DFT results

HfMn₂Ga₄ (space group I4/mmm)
functional: r²SCAN
average Bader charge of Hf: 1.42 e
average Bader charge of Mn: 0.34 e
average Bader charge of Ga: -0.52 e

MgIr₂Ga (space group Fm3̄m)
functional: r²SCAN
interband ε_2 at 0.5 eV: 25
interband ε_2 at 0.75 eV: 9.4
interband ε_2 at 1 eV: 4.2
interband ε_2 at 1.25 eV: 3.6
interband ε_2 at 1.5 eV: 4.6
interband ε_2 at 2 eV: 12

ZrRhAg₂ (space group I4/mmm)
functional: r²SCAN
remark: metallic, and in good metals electrons carry most of the heat
Wiedemann–Franz estimate of κ_e at room temperature: 55 W/m·K
Pugh's ratio B/G: 2.69
compressional wave velocity: 4.77 km s⁻¹
transverse acoustic velocity: 2.38 km s⁻¹
average sound speed v_avg: 2.67 km s⁻¹
θ_Debye: 309 K
minimum lattice thermal conductivity: 0.80 W/m·K

TaVMo (space group P4/nmm)
functional: r²SCAN
Ta 5d electron count per atom (filled states): 4.0
E_F-referenced center of mass of the occupied Ta 5d partial DOS: -2.07 eV
V 3d electron count per atom (filled states): 3.9
E_F-referenced center of mass of the occupied V 3d partial DOS: -1.38 eV
Mo 4d electron count per atom (filled states): 5.4
E_F-referenced center of mass of the occupied Mo 4d partial DOS: -2.06 eV